First-principles data

When an ordered monolayer of the thiol C4H10S (R-SH → RS* + H*, R = butyl, H* on a surface anion) on bare MgO(100) (3.79 molecules per nm², 1 per cell) is calculated with r2SCAN+rVV10 on rev-vdW-DF2 geometries (remark: this kind of calculation missed its lab check; such changes were mostly too negative; protons moved, so the layer isn't quite the equation's product), the surface-dipole contribution to the work function change on coating (vacuum-level step, no band bending) is -1.09 eV.